Computed values

When CH2F2 adsorbed on amorphous HfO2 with 6.7 OH per nm² (coverage 0.84 per nm², intact) is calculated with r²SCAN+rVV10 (remark: one small patch, and a learned potential made the glass), the shortest bond from adsorbate F to surface Hf is 2.56 Å, the largest change in C-F bond length on adsorption is 0.027 Å and the largest change in C-H bond length on adsorption is -0.004 Å.